Calculated properties

| Compound | System | Functional | Minimum Ti-Ti interatomic distance in the cluster [Å] | min. distance to a surface silver atom [Å] | Bader charge transfer from the cluster to the support (positive when the cluster loses electrons) [e] | Hirshfeld-partitioned net spin moment on the supported cluster [μB] | Cluster adhesion energy referenced to the unrelaxed gas-phase cluster in its supported shape (positive means bound) [eV] |
|---|---|---|---|---|---|---|---|
| a 2-atom Ti cluster on Ag(111) | lowest flat-lying form | r2SCAN+rVV10 | 2.04 | 2.71 | 1.20 | 1.8 | 4.31 |